Simulation summary

With DFT-r2SCAN, we obtain for Ni3PtSi4 [P2_1/m, monoclinic] an ε1 at 633 nm of 6.4 and an imaginary part of the relative permittivity at 633 nm of 18.